Calculations on Hf2TiO6 (space group P21/c) with DD-r²SCANH with spin-orbit coupling yield an excess of the least direct gap over the band gap by DD-r2SCANH of 0.08 eV.